Calculated properties

r2SCAN meta-GGA predicts that O substituting for F in RaMoF6 (space group R-3m) (1 in 18) has a total spin magnetic moment of the cell of 5 Bohr magnetons and a maximum local spin moment of 1.251 Bohr magnetons.